Computed values

We ran r²SCAN+rVV10 on a surface Ir atom (bonded to 9 Ir, and to Cl of the adsorbate; 0.1 Å above the adsorbate-free surface's top heavy atom; one of 4 alike) beside intact adsorbed WCl6 on clean Ir(111) (coverage 0.98 per nm²) (remark: at best metastable, as a reacted form is lower) and found that its smallest bond length d(Ir–Ir) is 2.69 Å, its longest Ir–Ir bond is 2.77 Å and its surface–adsorbate Ir–Cl bond length is 2.42 Å.